First-principles data

formula & system & functional & remark & result \\
\hline
the aqueous oxidation of the Ge-Si bond of GeH(SiH3)F-SiH3 (a cluster model of SiGe) by HO2⁻ & 3 further explicit waters, etchant at 1 mol/L, multistep oxidation & ωB97M-V/SMD//B3LYP-D4 & this method missed its lab check; no saddle was found, so a constrained structure stands in for it & Gibbs energy of the first transition state relative to the separated reactants (25 °C) 21.8 kJ/mol \\
aqueous-phase oxidation of the Ge-Ge bond of Ge(GeH3)2(OH)-GeH3 (Ge cluster model) by H2O2 + F⁻ & 3 further explicit waters, etchant at 1 mol/L, its parts already together, multistep oxidation & ωB97M-V/C-PCM//B3LYP-D4 & this method missed its lab check; in ωB97M-V/SMD it lies below a neighboring minimum, so is no barrier from that side & Gibbs energy of the first transition state relative to the separated reactants (Ge-O forms and 2 H transfers, 25 °C) 66.8 kJ/mol \\